Computed values

RuV₂O₇ in #12 by PET-OMat, harmonic, on a structure that the potential relaxed and DFT didn't -> lowest optical phonon at Γ (negative if imaginary) by a learned potential 145 cm⁻¹, highest phonon at Γ without the LO shift by a learned potential 920 cm⁻¹, lowest phonon among the waves that double the cell (negative if imaginary) by a learned potential 37 cm⁻¹, most imaginary phonon (negative, or 0 if there is none) by a learned potential 0 cm⁻¹, top of the phonon spectrum by a learned potential 935 cm⁻¹, mean phonon frequency by a learned potential 415 cm⁻¹